When a stepped Ag(100) surface with a single Cr adatom at a close-packed step is calculated with r2SCAN+rVV10, the distance to the nearest Ag atom (at the step's foot) is 2.75 Å, the Bader charge (at the step's foot) is 0.54 e and the magnitude of its Hirshfeld spin moment (at the step's foot) is 4.59 μB.